First-principles data

We ran r²SCAN on GaPt$_5$Si (P4/mmm, No. 123) and found that its resistivity times mean free path along worst axis is 14.5 ×10⁻¹⁶ Ω m².
When ytterbium dihydride (P6$_3$/mmc, No. 194) is calculated with r²SCAN, the resistivity times mean free path along worst axis is 78.9 ×10⁻¹⁶ Ω m².
We ran r²SCAN on Ag$_4$Ga$_2$Mg$_3$ (C2/m, No. 12) and found that its resistivity times mean free path along worst axis is 14.6 ×10⁻¹⁶ Ω m².
We ran r²SCAN on YMg3Pt12 (P4/mmm) and found that its resistivity times mean free path along worst axis is 13.5 ×10⁻¹⁶ Ω m².
We ran r²SCAN on B$_4$Mo$_3$Ru$_{10}$Sc$_3$ (Amm2, No. 38) and found that its resistivity times mean free path along worst axis is 49.0 ×10⁻¹⁶ Ω m².
When Au$_2$Ca$_3$Pd$_7$ (R-3m, No. 166) is calculated with r²SCAN, the resistivity times mean free path along worst axis is 22.1 ×10⁻¹⁶ Ω m².
We ran r2SCAN+rVV10 on FrRb2As (Cmcm) and found that its resistivity times mean free path along worst axis is 524 ×10⁻¹⁶ Ω m².
When Ca$_3$LaTe$_4$ (I4/mmm, No. 139) is calculated with r2SCAN+rVV10, the resistivity times mean free path along worst axis is 42.2 ×10⁻¹⁶ Ω m².
We ran r2SCAN+rVV10 on BiIn$_2$Se (I4$_1$/amd, No. 141) and found that its resistivity times mean free path along worst axis is 23.9 ×10⁻¹⁶ Ω m².
When Ge$_2$Mn$_2$Tb (I4/mmm, No. 139) is calculated with r²SCAN, the resistivity times mean free path along worst axis is 38.4 ×10⁻¹⁶ Ω m².
When B$_2$BaLaO$_6$ (C2/c, No. 15) is calculated with r²SCAN, the resistivity times mean free path along worst axis is 176 ×10⁻¹⁶ Ω m² and the spin polarisation of current is -100 %.
We ran r2SCAN+rVV10 on AlBaBi$_2$ (Cmcm, No. 63) and found that its resistivity times mean free path along worst axis is 138 ×10⁻¹⁶ Ω m².